hexagonal In₂GaAlO₆ (P6̄m2, No. 187) was studied in HSE06@PBE, where its calculated max. energy gap near EF equals 3.197 eV and its calculated ε(lowest unoccupied) − ε(highest occupied) equals 3.197 eV.